formula	space group	case	method	remark	smallest-magnitude ¹¹⁹Sn A-tensor principal component [MHz]	intermediate-magnitude principal component of the tin-119 hyperfine interaction [MHz]	largest-magnitude principal value of the ¹¹⁹Sn hyperfine tensor [MHz]
rutile tin dioxide	-	indium-on-tin substitution, charge 0, spin 1/2, about Cs symmetry, nucleus: Sn with 6 O at 2.04 to 2.08 Å, 4.89 Å from the atom with the most spin, mean of 2 alike	HSE06	the isotropic part lacks core polarization	11.6	13.5	13.6
bixbyite In2O3	Ia-3	Mg on In's site next to Sn on In's site, charge +1, spin 1/2, on the In site with 6 O at a mean 2.18 Å and the In site with 6 O at a mean 2.19 Å, about C1 symmetry, nucleus: Sn with 6 O at 2.06 to 2.10 Å, part of the defect, 5.13 Å from the atom with the most spin	HSE06	the isotropic part lacks core polarization	3.01	3.69	3.93